Simulation summary

ωB97M-V without VV10//ωB97X-D3(BJ) gives gaseous SnH2(NHMe2) (name: (dimethylamine)dihydridotin) a total dipole moment of 4.63 D.
r²SCAN+rVV10 gives the F2/monoclinic HfO2(-111) adsorption system, bare surface (coverage 0.76 per nm², reacted: split into 2 × F (on Hf), 1 F-F bond opened) (remark: not checked against measurements) a reactive adsorption energy relative to the gas-phase molecule (negative = exothermic) of -4.01 eV.